reaction Rh(C2H4)2(acac)* → Rh(C2H4)(acac)* + C2H4* on Rh(111) precovered with 5.7 NH per nm², 1.57 nm² cell, acac: acetylacetonate
functional: RPBE//rev-vdW-DF2
remark: the barrier may be far too high, as the path may not begin at the reactant's lowest pose; any barrier to entering the layer is left out; DFT didn't follow the whole path
energy of the transition state relative to the gas-phase reactant: 3.18 eV